With r2SCAN, we obtain for VSi (#198) a volume of 13.1 Å³ per atom.
With r2SCAN+rVV10, we obtain for P63/mmc MoS2(0001) on Pm-3m CsPbF3(110) a work of separation of 0.269 J/m², a shortest distance across of 3.07 Å and an interface dipole of 0.0447 eV.
With r2SCAN+rVV10 with HSE06 band edges, we obtain for rhombohedral Sb₂Te₃(0001) on an orthorhombic KAs(010) substrate a valence offset (film less substrate) of -0.266 eV and a conduction offset (film less substrate) of -1.40 eV.
Calculations on a 4H-SiC channel with an a-Y₀.₉Si₀.₁O₁.₅₅ dielectric with r2SCAN with hybrid band edges (remark: a learned potential made the glass) yield a hole barrier of 2.22 eV.
Calculations on cubic PtP₂(110) on a cubic Si(100) substrate, fit 4 with r2SCAN+rVV10 with HSE06 band edges yield a valence offset (film less substrate) of -0.456 eV and a conduction offset (film less substrate) of 0.186 eV.
Calculations on cubic Au(111) with a cubic LaPd₃(111) overlayer, fit 2 with r2SCAN+rVV10 yield a work of separation of 2.57 J/m², a shortest distance across of 2.67 Å and a contact potential of -1.53 eV.
Calculations on tetragonal K₂HgO₂(110) with a rhombohedral Sb₂TeSe₂(0001) overlayer with r2SCAN+rVV10 yield a work of separation of 0.276 J/m² and a shortest distance across of 3.43 Å.
Calculations on cubic SnTe(100) on a SiC(100) [F4̄3m] substrate, fit 2 with r2SCAN+rVV10 with HSE06 band edges yield a valence offset (film less substrate) of 1.90 eV and a conduction offset (film less substrate) of -0.0704 eV.
Experimentally, ZnS (F-43m) has an electron mass of 0.34 m_e (cubic). Calculations on zincblende zinc sulfide (#216) with HSE06 with spin-orbit coupling where it matters, over all directions yield a mean electron mass of 0.21 electron masses.
With r2SCAN, we obtain for B2 TiCo a volume of 13.3 Å³ per atom.
With r2SCAN+rVV10, we obtain for the antimonene/InSe vdW heterojunction a binding energy of 11.4 meV/Å², a spacing of 3.71 Å and an interface dipole of -0.0779 eV.
Calculations on orthorhombic MgB₇(010) with a monoclinic TiO(201) overlayer with r2SCAN+rVV10 yield a shortest distance across of 2.02 Å and an interface dipole of -0.0330 eV.
Calculations on the ZnTe/AlSb heterojunction, strained to AlSb (110) with HSE06 + SOC (remark: this method failed a lab check: barrier for electrons) yield an electron barrier from the first layer into the second of 0.0762 eV.
Calculations on rhombohedral LiCoO₂(101̄4) with a cubic NiO(100) overlayer with r2SCAN+rVV10 yield a work of separation of 2.71 J/m², a shortest distance across of 1.97 Å and an interface dipole of -0.202 eV.
Calculations on Fm-3m TiN(100) on R-3m GaGeTe(0001) with r2SCAN+rVV10 with HSE06 band edges (remark: this method failed a lab check: a barrier's change between two metals on one substrate) yield an electron barrier of 0.00851 eV and a hole barrier of 0.795 eV.
With HSE06 + SOC, we obtain for the AlₓGa₁₋ₓN (x = 0.75)/GaN heterojunction, strained to GaN (0001) an electron barrier from the first layer into the second of -0.906 eV, a calculated first layer's gap of 4.54 eV and a calculated second layer's gap of 3.22 eV.